Simulation summary

Bi₄Pd₃CaBa₂ (space group P4̄m2), neutral point defect V(Pd) (5-fold site), 30-atom simulation cell
functional: HISS
N(E) within ~0.4 eV of EF: 0.420 states/eV per atom

Ta₂CS₂ (tantalum carbosulfide), point defect Nb(Ta) in a sheet, substitution level 1/14
functional: r²SCAN+D3(BJ)-ATM
N(E) within ~0.4 eV of EF: 0.255 states/eV per atom